DFT results

Y$_4$ZrN$_5$ (space group C2/m) by DFT-r2SCAN → formation energy -1.97 eV atom⁻¹
CaPdSi (space group P2$_1$/c) by revTPSS → formation energy -0.77 eV atom⁻¹
CaNi$_4$O$_8$ (space group R$\bar{3}$m) by DFT-r2SCAN → formation energy -1.39 eV atom⁻¹
Ag$_3$CuS$_2$ (space group I4$_1$/a) by DFT-HSE06 → formation energy -0.18 eV atom⁻¹
MgZr$_2$O$_5$ (space group Cmcm) by DFT-HSE06 → formation energy -3.37 eV atom⁻¹
Y$_{36}$NbW$_5$O$_{72}$ (space group P$\bar{1}$) by DFT-r2SCAN → formation energy -3.62 eV atom⁻¹
Ti24CN15 (space group R3), no spin by DFT-r2SCAN → formation energy -1.57 eV atom⁻¹
K$_2$SiSe$_4$ (space group C2/m) by r2SCAN+rVV10 → formation energy -0.97 eV atom⁻¹